With rev-vdW-DF2, we obtain for CpH adsorbed on Al/Ni-terminated NiAl(110) precovered with 6.4 Al(CH3) per nm² (0.94 nm² cell) a r_max(C–C), adsorbate-internal bonds of 1.50 Å. With rev-vdW-DF2, we obtain for an antiparallel bilayer of MoS2 in AbA CbC stacking (sites lettered from the bottom, anions in capitals) (remark: not checked against measurements) an Ev vs. top-surface vacuum level of -5.746 eV and a CBM vs. vacuum (top surface) of -4.419 eV. With LC-ωPBE-D3(BJ)/SMD//B3LYP-D4, we obtain for splitting of Si(CH3)2(OH)–OH (a cluster mimicking low-k organosilica) at the Si–O bond by HF and H3O⁺ acting together in water (3 further explicit waters, etchant at 1 mol/L, its parts already together, direct path with no adduct) (remark: this method missed its lab check) a Gibbs free energy barrier at 25 °C (largest rise from the reactants or any preceding minimum) of 62.1 kJ/mol and a lg(k/s⁻¹) per bond from Eyring theory at 25 °C and c(preassociated etchant) = 1 mol/L of 1.9. With r2SCAN+rVV10, we obtain for a rearranged configuration of clean monoclinic HfO2(001) after HF adsorption at 5.7 molecules/nm² (1.05 nm² cell) (remark: a rebuilt layer, which a real surface needn't reach; from a provisional projection) a mean ICOHP of the intact O–Hf back bonds before modification, for surface O bonded to 1 H of the added atoms of -7.19 eV and a mean ICOHP of the intact O–Hf back bonds after modification, for surface O bonded to 1 added H of -4.66 eV. Experiment gives Rh (fcc, Fm-3m) a work function of 4.8 eV (photoelectric). With r2SCAN+rVV10 on rescaled PBEsol geometries, we obtain for a (132)-oriented surface of Rh (Fm-3m) (unreconstructed, vicinal to (111)) (remark: not checked against measurements; run without spin, though a magnetic state lies lower) a work function φ of 4.76 eV. Calculations on the gas-phase ion-pair formation e⁻ + SiMe2(SH) → SiMe(SH)⁺ + CH3⁻ + e⁻ with CCSD(T)//ωB97X-D3(BJ) (remark: not checked against measurements) yield a thermodynamic threshold energy at 0 K of 10.40 eV. With r²SCAN, we obtain for a single H substituting for one O in amorphous Ga–Zn oxide of composition Ga:Zn = 1:5 (charge 0, with H bonded to Zn at 1.68 Å, Zn at 1.70 Å, and 2.52 Å from the nearest O) (remark: a learned potential made the glass) a Bader net charge on hydrogen of -0.46 e. With B2GP-PLYP-D3(BJ)//ωB97X-D3(BJ), we obtain for the gas-phase dissociative ionization e⁻ + AlF3(SMe2) → AlF3⁺ + Me2S + 2 e⁻ (remark: not checked against measurements) a thermodynamic threshold energy at 0 K of 15.69 eV. Calculations on the Ag/o-Hf0.5Zr0.5O2/Ag stack in short circuit ((001)-oriented Pca2_1 film, (111)-oriented metal) (8 cation planes thick, ordered alloy, fcc Ag strained to fit the film, abrupt single-domain model, polarization counted from cubic fluorite, at the interface that the polarization points toward) with r2SCAN+rVV10 (remark: not checked against measurements) yield a 2D density of O(film)···Ag(electrode) close contacts of 1.3 per nm², a smallest interatomic separation between film-side O and electrode-side Ag of 2.46 Å, an average O(film)–Ag(electrode) bond length of 2.46 Å, a 2D density of Zr(film)···Ag(electrode) close contacts of 11.4 per nm², a smallest interatomic separation between film-side Zr and electrode-side Ag of 2.94 Å and an average Zr(film)–Ag(electrode) bond length of 3.25 Å. Calculations on the reaction SiH2Cl* + H* → SiH2* + HCl(g) (elimination from an adsorbed fragment; the group's Cl leaves with the other site's H, and its Si atom bonds to that site) at two neighbouring rebonded atoms at a step's foot (Si-SiH2Cl and Si-H) on otherwise H-passivated Si(001)-2×1 surface with rebonded SB steps (4.73 nm² cell) with ωB97M-V//r2SCAN+rVV10 (remark: not checked against measurements) yield an activation energy Ea of 3.12 eV and a reverse activation energy from the adsorbed products of 1.11 eV. Calculations on a metal with a share of the trapped electrons at an O vacancy holding one H (charge -1; with two electrons trapped on metals) in amorphous Ga-Zn mixed oxide with a molar Ga-to-Zn ratio of 1:1 with HSE06 ΔSCF on r2SCAN geometries (remark: not checked against measurements; a learned potential made the glass; without the cell's charged background, about 0.2 eV higher per unit of positive charge; most sites are probably less stable than at charge +1) yield a Ga 2p ⟨ΔEb⟩ over 8 Ga sites (zero at the mean Ga binding energy of the film without defects) of -0.69 eV, a lowest Ga 2p binding energy shift among 8 Ga sites with respect to the Ga average in the defect-free film of -1.20 eV, a Ga 2p chemical shift with respect to the average Ga 2p binding energy in the defect-free film, highest of 8 sites where that atom is gallium of -0.37 eV, a Zn 2p ⟨ΔEb⟩ over 4 Zn sites (zero at the mean Zn binding energy of the film without defects) of -0.07 eV, a lowest Zn 2p binding energy shift among 4 Zn sites with respect to the Zn average in the defect-free film of -0.55 eV and a Zn 2p chemical shift with respect to the average Zn 2p binding energy in the defect-free film, highest of 4 sites where that atom is zinc of 0.29 eV. With B2GP-PLYP-D3(BJ)//ωB97X-D3(BJ), we obtain for the gas-phase dissociative electron attachment e⁻ + Zr(OMe) → Zr + OCH3⁻ (remark: not checked against measurements; spin-contaminated; an atom's spin-orbit lowering may be too small) a thermodynamic threshold energy at 0 K of 3.33 eV.